Computed values

ordered GeSe₀.₄Te₀.₆ [#166] by DFT-r2SCAN => calculated energy band gap 0.20 eV
TiC (titanium(IV) carbide) [#186] by DFT (LDA) => average DOS within approximately ±0.2 eV of the Fermi level 0.129 states/eV per atom
TeMoO6 [Cmmm] by DFT-r2SCAN => atomic volume 14.6 A^3/atom
Sc₂InGaAl₂N₆ [#5], C2 ordering, 43% unlike pairs by DFT-PBEsol => configurational energy relative to the ordered C2 structure containing 71% unlike pairs -2.336 meV/atom